crystal  system  theory  length of the new In-Cl bond in the product [Å]  length of the new P-H bond in the product [Å]
InP(100)-(2×2), ending in P dimers with one H each  etch step *In + *PH + HCl(g) + H2O(g) → *In-Cl + *PH-H + H2O(g) (HCl splitting its H-Cl bond over In and PH, with H2O as the proton's relay), 1.39 nm² cell  r2SCAN+rVV10  2.60  1.42